Simulation summary

Calculations on a neutral missing P atom (V_P) (site 2 of 3) in monoclinic In₅P₃As₂ [Cm, No. 8] (30-atom cell) with optB86b-vdW (remark: doubtful) yield a net spin moment of the cell of 0.301 μB and a largest spin moment on one atom of 0.024 μB.
With PBEsol, we obtain for a Cd-for-Ga substitution (Cd_Ga) (site 1 of 2) in trigonal AlGa₂In₃P₆ [P3m1, No. 156] (1 in 6) a lattice constant a of 4.019 Å, a lattice constant c of 19.69 Å, a mean distance from the doped site to its 4 nearest neighbours of 2.535 Å and a change in volume per atom of 0.936 %.
Calculations on As substituting for Se (next to 3 Mo) in NbMoS2Se2 [P3m1] (1 in 8) with rev-vdW-DF2 (remark: doubtful) yield a density of states within about 0.4 eV of the Fermi level of 0.504 states/eV per atom.
With PBE, we obtain for a neutral missing Zr atom (V_Zr) (site 3 of 4) in monoclinic Zr₄HfC₂N₃ [Cm, No. 8] (30-atom cell, from the pure elements) a formation energy of 4.54 eV.
Calculations on hexagonal MoHfN₂ [P-6m2, No. 187] with PBE yield a formation energy of -0.84 eV/atom.
Calculations on a Te-for-P substitution (Te_P) in hexagonal tantalum phosphide (TaP) [P-6m2, No. 187] (under -1.2% of biaxial strain in the (0001) plane, 25% Te) with PBEsol yield a density of states within about 0.4 eV of the Fermi level of 0.339 states/eV per atom.
As measured, undoped BaTiO3 (perovskite, P4mm) has a band gap of 3.3 eV (approximate). With PBE, we obtain for a neutral Ti vacancy in tetragonal BaTiO3 [P4mm] (under -2.4% of biaxial strain in the (001) plane, 30-atom cell) a computed widest gap near the Fermi level of 2.264 eV and a computed gap between filled and empty levels of 0.051 eV.
With r2SCAN+D3(BJ), we obtain for a neutral Mg-on-Cl antisite defect (Mg_Cl) (site 1 of 2) in trigonal Mg₃ICl₅ [P31m, No. 157] (27-atom cell) a mean outward shift of the defect site's first shell of neighbours of -0.444 Å and a largest shift of a host atom of 0.559 Å.
Calculations on a sheet of arsenic (As) (under +2% of biaxial strain in its plane) with HSE06+D3(BJ) yield a computed widest gap near the Fermi level of 0.542 eV and a computed gap between filled and empty levels of 0.542 eV.
With LDA, we obtain for the (110) surface of SnHfO4 [I41md] (7.3 Å film) (remark: doubtful: it includes the strain energy of another functional's geometry) a surface energy of 1.62 J/m2.
Calculations on monoclinic Pt₂GeSi [P2₁/m, No. 11] with PET-OMAD-S (machine-learned potential) yield a bulk modulus of 171 GPa.
Calculations on trigonal AlGa₃As₂Sb₂ [P3m1, No. 156] with LDA yield a lattice constant a of 4.119 Å and a lattice constant c of 13.57 Å.
Experiment gives undoped PbPSe3 (P21/c) a band gap of 1.88 eV. With HSE06@PBE, we obtain for a S-for-Se substitution (S_Se) (site 1 of 3) in monoclinic PbPSe₃ [P2₁/c, No. 14] (1 in 24) a computed widest gap near the Fermi level of 2.372 eV and a computed gap between filled and empty levels of 2.372 eV.
With revPBE, we obtain for a neutral Al-on-Ga antisite defect (Al_Ga) (site 1 of 6) in monoclinic AlGa₆As₇ [Cm, No. 8] (42-atom cell, from the pure elements) (remark: doubtful: it includes the strain energy of another functional's geometry) a formation energy of -0.29 eV.
Calculations on a Cu-for-Zn substitution (Cu_Zn) in orthorhombic zinc difluoride (ZnF₂) [Pbcn, No. 60] (12.5% Cu) with r2SCAN0+D4 yield a computed gap between filled and empty levels of 6.058 eV, a net spin moment of the cell of 1 μB and a largest spin moment on one atom of 0.865 μB.
With HSE06, we obtain for trigonal Cd₃Se₂Te [P3m1, No. 156] a computed widest gap near the Fermi level of 0.976 eV and a computed gap between filled and empty levels of 0.976 eV.
With PBEsol, we obtain for the (11-20) surface of trigonal Ge₇C [P3m1, No. 156] (9.5 Å film) an electron affinity of 4.41 eV.
With PBE, we obtain for an Al-for-Mg substitution (Al_Mg) in cubic SnMg₄SiO₈ [F-43m, No. 216] (1 in 8) a substitution energy of 1.03 eV.
Calculations on the (111) surface of diamond (carbon) (22.6 Å film, hydrogen-capped) with PBE yield an electron affinity of 0.86 eV.
Calculations on the (001) surface of HfZrO4 [P21] (5.2 Å film) with MACE-MPA-0 (machine-learned potential) yield a surface energy of 1.95 J/m2.
Calculations on a sheet of trigonal Sn₃ZrSe₈ [P-3m1, No. 164] (2 layers) with PBE+D3(BJ) yield an electron affinity of 5.70 eV.
Calculations on the (11-20) surface of rhombohedral TiZrN₂ [R-3m, No. 166] (7.8 Å film) with PBE yield a surface energy of 2.50 J/m2.
Calculations on Cl substituting for O (site 2 of 3) in ScInAl2O6 [P-3m1] (1 in 24) with BLYP yield a substitution energy of 5.18 eV.
With PBE, we obtain for Pb substituting for Al in B2 NiAl [Pm-3m] (1 in 16) a density of states within about 0.4 eV of the Fermi level of 0.426 states/eV per atom.
Calculations on monoclinic Au₂PdPt₁₂ [C2/m, No. 12] with PBEsol yield a volume of 15.2 Å³/atom.
With r²SCAN, we obtain for GaAlSb2 [Cm] a computed band gap of 0.82 eV.
Calculations on rhombohedral NbTaNa₂O₆ [R3, No. 146] with PBEsol yield a density of 5.805 g/cm³, a mean distance to the nearest neighbour of 2.021 Å, a lattice constant a of 5.495 Å, a lattice constant c of 13.65 Å and a mean distance from Na to its 6 nearest neighbours of 2.509 Å.
With PBEsol, we obtain for the (11-20) surface of trigonal BiInAuNi₂ [P3m1, No. 156] (4.4 Å film) a surface energy of 1.05 J/m2.
With WC, we obtain for the (11-20) surface of rhombohedral CoPtO₂ [R-3m, No. 166] (7.1 Å film) a density of states within about 0.2 eV of the Fermi level of 0.576 states/eV per atom.
With PBEsol0, we obtain for an I-for-Se substitution (I_Se) in cubic Na₃AsSe₃ [P2₁3, No. 198] (1 in 12) a computed gap between filled and empty levels of 2.037 eV, a net spin moment of the cell of 1 μB and a largest spin moment on one atom of 0.334 μB.
Calculations on the (100) surface of tetragonal AlGa₂Ta [I-4m2, No. 119] (5.7 Å film) with PBEsol yield a mean distance to the nearest neighbour of 2.690 Å, a distance between the film's outermost nuclei of 3.915 Å and a shortest distance between two atoms of 2.607 Å.
With PBEsol, we obtain for the (11-20) surface of Pb4CdSTe4 [R3m] (8.8 Å film) a computed band gap of 0.95 eV.